{"formula": "hexagonal AlV2C", "sg": "P63/mmc", "case": "N hopping between interstitial positions", "xc": "PBEsol on rescaled r2SCAN geometries", "remark": "not checked against measurements", "E_m in the (001) plane (w/o ZPE) [eV]": 1.97, "ZPE-corrected (001) in-plane migration barrier (ZPE from r2SCAN) [eV]": 1.94}